Calculated properties

According to PBE0-D3(BJ)//ωB97X-D3(BJ), the gas-phase dissociative electron attachment e⁻ + MoS3 → MoS2⁻ + S (remark: not checked against measurements) has a thermodynamic energy threshold E$_{thr}$ at 0 K of 1.52 eV.

According to r2SCAN ΔSCF on r2SCAN+rVV10 geometries, an O atom (in C2H5O2; bonded to C, and to Si of the surface) of reacted acetic acid (turned into C2H5O2 (with H from the slab, on Si)) on H-terminated Si(111) (one H per top-layer Si atom) (adsorbed at a surface density of 0.87 × 10¹⁴ per cm²) (remark: not checked against measurements; other products may be lower) has an O 1s core-level shift with respect to C-bound O in gaseous AcOH of -1.78 eV, a ΔBE_initial(O 1s) vs. O bonded to C in AcOH(g) of 0.72 eV and an O 1s BE shift due to final-state effects, referenced to O bound to C in AcOH vapor of -2.50 eV.

At the PBEsol on r2SCAN+rVV10 geometries level, a wurtzite-type Al$_{0.67}$Sc$_{0.33}$N(0001) capacitor with Ti-terminated TiN(111) electrodes at zero bias (8 cation planes thick, ordered alloy with zigzag chains of the rarer cation, rock-salt TiN strained to fit the film, abrupt single-domain model, with 2/3 N added for each outermost cation at its top interface) (remark: not checked against measurements; the electrode is strained by up to 5.6%; an electrode reconstructed; such voltages were far off in lab checks, mostly with the wrong sign) shows an internal bias voltage at zero displacement field (top minus bottom electron barrier height) of 0.60 V.

At the ωB97X-D3(BJ) level, gaseous Al(NCO)3 (name: tris(isocyanato)aluminium) shows an Al Hirshfeld charge of 0.82 e and a Hirshfeld charge on each isocyanato ligand of -0.27 e.

At the r2SCAN with HSE06 band edges level, a vanadium substitutional on Al in B3 aluminium arsenide (best-case growth conditions for incorporation, μ_V = -1.33 eV and μ_Al = -1.25 eV with the elemental standard states as zero) (remark: not checked against measurements) shows an energy of formation for net charge +1 with the electron chemical potential at the VBM of 1.10 eV, an energy of formation for net charge 0 with the electron chemical potential at the VBM of 1.24 eV, an energy of formation for net charge -1 with the electron chemical potential at the VBM of 3.08 eV, an energy of formation for net charge -2 with the electron chemical potential at the VBM of 5.92 eV and an energy of defect formation with the Fermi level at the gap centre of 1.24 eV.

According to CCSD(T)//ωB97X-D3(BJ), the gas-phase dissociative ionization e⁻ + TeF → Te⁺ + F + 2 e⁻ (remark: not checked against measurements) has a thermodynamic energy threshold E$_{thr}$ at 0 K of 12.33 eV.

At the PBE0-D3(BJ)//ωB97X-D3(BJ) level, the gas-phase ion-pair formation e⁻ + SiH2(py) → SiH(py)⁺ + H⁻ + e⁻ (py: pyridine) (remark: not checked against measurements) shows a thermodynamic energy threshold E$_{thr}$ at 0 K of 8.40 eV.

At the rev-vdW-DF2 level, CH$_3$CHC(C)O adsorbed on the Mo (321) facet shows a shortest C–Mo bond length between adsorbate and surface of 2.08 angstrom, a shortest O–Mo bond length between adsorbate and surface of 1.99 angstrom, a shortest H–Mo bond length between adsorbate and surface of 2.11 angstrom, a longest carbon-carbon bond length in the adsorbate of 1.50 angstrom, a r(C–O) within the adsorbate of 1.36 angstrom and a maximum C–H bond distance in the adsorbate of 1.16 angstrom.

According to PBE0-D3(BJ)/SMD//B3LYP-D4, the OH⁻ pathway for Si–O cleavage of the SiO_xN_y model cluster Si(NH$_2$)$_2$(OH)-OSiH$_3$ in water (3 extra explicit H2O, [etchant] = 1 M, associative pathway) (remark: this method missed its lab check) has a largest free energy barrier at 25 °C measured from the reactants or any preceding minimum of 61.4 kJ/mol and a lg(k/s⁻¹) per bond from Eyring theory at 25 °C and c(etchant) = 1 mol/L of 2.0.

According to r2SCAN, Si on N's site in beta-Si3N4 (space group P63/m) (charge +1, C3 symmetry) has a length of the defect's Si-N bond of 1.936 angstrom and a total spin moment m$_{spin}$ of 0 μ_B.

According to optB88-vdW//rev-vdW-DF2, *CH$_3$N(CH$_3$)CCH$_2$ → *CH$_3$N(CH$_3$)CCH + *H on the Al/Ni-terminated NiAl(110) facet (remark: not checked against measurements) has a reaction energy relative to isolated adsorbed species, without coadsorbate interactions of 0.22 eV.

According to r2SCAN + T-matrix and Boltzmann transport, a Co$_{Al}$ center in wurtzite aluminium nitride (defect charge -1, spin moment 3 μ$_B$, concentration 1·10²⁰ cm⁻³, neglecting scattering by free electrons and holes) (remark: this method missed its lab check on dopants that give free carriers; the defect's scattering is probably a little low; leaves out scattering by the defect's spin or reorientation) has an average inverse relaxation time for phonon-defect scattering at 2 THz of 0.41 ns⁻¹, an average inverse relaxation time for phonon-defect scattering at 3 THz of 3.5 ns⁻¹, an average inverse relaxation time for phonon-defect scattering at 4 THz of 37 ns⁻¹, an average inverse relaxation time for phonon-defect scattering at 6 THz of 140 ns⁻¹, an average inverse relaxation time for phonon-defect scattering at 8 THz of 81 ns⁻¹ and an average inverse relaxation time for phonon-defect scattering at 12 THz of 94 ns⁻¹.

At the ωB97M-V//r2SCAN+rVV10 level, the reaction O-H* + MoO2Cl2 → O-MoO2Cl* + HCl (first ligand exchange) on GaAs (110) surface, OH:Ga = 1:1 and H:As = 1:1 in the top layer, OH on Ga and H on As (1.35 nm² surface cell) (remark: r2SCAN+rVV10 missed its lab check on barriers) shows a ΔE‡ (from the adsorbed state) of 0.68 eV, a transition-state energy relative to the separated reactants of -0.55 eV, an E$_a$,rev (from adsorbed products) of 0.17 eV and an overall energy barrier including desorption (largest rise from any state to a later one) of 0.73 eV.

According to scalar-relativistic CCSD(T), an isolated pair of neutral Fe and Ga atoms (lowest electronic state found, spin-unrestricted) (remark: unlike r2SCAN's) has a number of unpaired electrons (n$_α$ − n$_β$) at r = 1.2 Å of 1.

According to HSE06, interstitial H in a stack of monoclinic HfO2(010) between W(110) electrodes with 5.6 more O per nm² (3.3 Å inside the electrode from interface 1, 9.4×10¹³ per cm²) (remark: one site in one model) has a charge state of the H atom by Bader charge partitioning of -0.58 e.

At the LDA on PBEsol geometries level, Si randomly substituted for Al in aluminium (Al) (space group Fm$\bar{3}$m) (2.9 for every 100 atomic sites of the perfect crystal) shows a density of states at the Fermi level of 0.39 states/(eV atom).

At the HSE06 level, an O vacancy with added 2 H near the interface of amorphous Al2O3 on β-Ga2O3(-201) (1.1 Å into the amorphous Al2O3 from interface 1) (remark: one site in one model; a lower structure may be missing; includes a wider rearrangement of the stack; not checked against measurements) shows a binding energy (positive if bound) relative to 2 separate atoms of interstitial H 5.3 Å into the amorphous Al2O3 (Fermi level at mid-gap of β-Ga2O3) of -3.21 eV.

At the r2SCAN level, a Ru$_{i}$ center in monoclinic hafnium(IV) oxide (space group P2$_1$/c) (most stable configuration of each charge state) (remark: the spin is unsure; not checked against measurements) shows a trap level E$_t$ − E$_v$ (2+/+) of 1.99 eV, a d(E$_T$ − E$_V$)/dp, +2/+1 level of 0 meV/GPa and a pressure coefficient of E$_C$ − ε(+2/+1) of 6 meV/GPa.

At the r2SCAN-D4/SMD//B3LYP-D4 level, Sn-O bond breaking (Sn-oxo resist model cluster: Sn(CH$_3$)(OH)$_2$-OSn(OH)$_2$CH$_3$, reagent: HCl, solvent: water) (3 additional explicit water molecules, 1 M preassociated etchant, incoming ligand binds to the metal first) (remark: this method missed its lab check; the metal has fewer neighbors than in many solids, so may react far more easily than its film; the metal may hold too few waters; ωB97M-V's barriers on metals are below measured ones; forms with a further bridge, which can be much lower, were left out) shows a largest free energy barrier at 25 °C measured from the reactants or any preceding minimum of 26.1 kJ/mol and a log10 of the reaction rate per bond in 1/s from the Eyring equation at 25 °C with the preassociated etchant complex at 1 M of 8.2.

According to scalar-relativistic r2SCAN, a single gas-phase pair of neutral Cu and Ge atoms (lowest electronic state found, head-on collision, vs. center-of-mass energy) (remark: not checked against measurements) has a minimum approach distance at an energy of 1 eV of 1.682 angstrom, a minimum approach distance at an energy of 3 eV of 1.599 angstrom, a minimum approach distance at an energy of 10 eV of 1.433 angstrom, a minimum approach distance at an energy of 30 eV of 1.227 angstrom, a minimum approach distance at an energy of 100 eV of 0.994 angstrom and a minimum approach distance at an energy of 300 eV of 0.784 angstrom.

At the LC-ωPBE-D3(BJ)/SMD//B3LYP-D4 level, the Si-O bond-breaking step in wet etching of SiO$_2$ (modeled by the Si(OH)$_3$-OSi(OH)$_3$ cluster) by liquid water (model with 4 extra explicit waters, reacting associatively in pure water) (remark: this method missed its lab check; the change with temperature is unreliable) shows a log10(k$_{Eyring}$/s⁻¹) per bond at 80 °C in pure water of -0.7 and a log10(k$_{Eyring}$/s⁻¹) per bond at 160 °C in pure water of -0.4.

At the HSE06-D3//r2SCAN+rVV10 level, AlCl₃ on a-SiO₂ with 2.1 OSiMe3 and 2.1 OH per nm² (coverage 0.69 per nm², intact) (remark: not checked against measurements; distant slab atoms move, so it may depend on the cell's size; one small patch, and a learned potential made the glass; counts from the monomer, though the vapour can be largely dimers; the surface is metastable, as it has a lower form) shows an E$_{slab}$+ads − E$_{slab}$ − E$_{ads}$,free of -1.77 eV.

At the RPBE at r2SCAN's lattice level, the C$_{O}$-H$_{i}$ associate in corundum (aluminum(III) oxide) (charge +1, C1 symmetry, local vibrational mode: the 2nd highest of 3, a bend or wag of H across its bond to C) shows a ν$_{harm}$ of 1243 1/cm.

According to scalar-relativistic CCSD(T), a single gas-phase pair of neutral Co and Ta atoms (lowest-energy state found, with respect to the isolated atoms) (remark: not checked against measurements) has a pair interaction energy at an interatomic distance of 0.3 Å of 10745.2 eV, a pair interaction energy at an interatomic distance of 0.35 Å of 7104.4 eV, a pair interaction energy at an interatomic distance of 0.4 Å of 4786.1 eV, a pair interaction energy at an interatomic distance of 0.8 Å of 378.5 eV and a pair interaction energy at an interatomic distance of 0.9 Å of 214.6 eV.

At the LDA level, a 3-layer stack of InSe in AbbA BaaB AbbA stacking (stacking listed bottom to top, anions in uppercase) (remark: not checked against measurements; the LDA lacks long-range dispersion) shows a binding energy per pair of adjacent layers of 9.85 meV/Å².

According to r2SCAN, an O atom (bonded to 1 In, 1 Ga and 1 Zn at 1.86 to 2.10 Å) in a-InGaZnO$_4$ at a low density of 5.53 g/cm³ (quenched sample no. 8, free of defects) (remark: such values missed their lab check; a learned potential made the glass) has a ¹⁷O NMR quadrupolar coupling parameter C_Q of 4.34 MHz and an electric-field-gradient (EFG) asymmetry η of 0.02.

At the r2SCAN level, the F_O defect in a-In-Ga-O (In/Ga = 1/1) (q = +1, fluoride, d(F–Ga) = 1.87 Å, d(F–In) = 2.14 Å) (remark: a learned potential made the glass) shows a highest harmonic frequency from a partial Hessian of the defect atoms only of 498 1/cm and a Bader charge of that F of -0.79 e.

According to LDA, perovskite-type BaZrO$_3$ ((001) film at +3% biaxial strain, space group Ima2, pseudocubic axes a ≤ b) (remark: not checked against measurements; functionals disagree on how polar it is; its symmetry isn't settled) has a mean Zr polar displacement along the a axis of 0.035 angstrom, a mean Zr polar displacement ⟨u$_b$⟩ of 0.035 angstrom and an average polar displacement of Zr along c of 0.000 angstrom.

At the HSE06 level, F on N's site next to P on N's site in wurtzite GaN (space group P63mc) (in its lowest form at each charge) (remark: not checked against measurements) shows a lowest eigenvalue of the elastic dipole tensor in charge state +2, with the Fermi level at the VBM (positive for lattice expansion) of 20.9 eV, a middle of the three eigenvalues of the elastic dipole P, charge state q = +2, Fermi level pinned at the VBM, P > 0 for expansion of 27.7 eV and an elastic dipole tensor, max. principal value (q = +2, E$_F$ at VBM, > 0 for expansion) of 29.8 eV.

According to r2SCAN-D4//ωB97X-D3(BJ), the gas-phase dissociative ionization e⁻ + BHEt → BEt + H⁺ + 2 e⁻ (remark: not checked against measurements) has a thermodynamic energy threshold E$_{thr}$ at 0 K of 17.13 eV.

According to B2GP-PLYP-D3(BJ)//ωB97X-D3(BJ), the gas-phase dissociative electron attachment e⁻ + Fe(CO)(NO) → Fe(CO) + NO⁻ (remark: not checked against measurements; the double hybrid and the other functionals disagree; a ground state's spin is unsure) has a thermodynamic energy threshold E$_{thr}$ at 0 K of 1.45 eV.

According to rev-vdW-DF2, the reaction CH3CH2OH* → CH2CH2OH* + H* on Rh(111) precovered with 6.0 Cl per nm² (1.01 nm² cell) (remark: this method missed its lab check on clean surfaces' barriers) has an E$_a$ from the adsorbed reactant of 0.84 eV, an E$_a$ of the reverse step, with the products adsorbed apart as the reference of 0.50 eV and a transition-state energy relative to that on the clean surface, both referenced to the gas phase of 0.12 eV.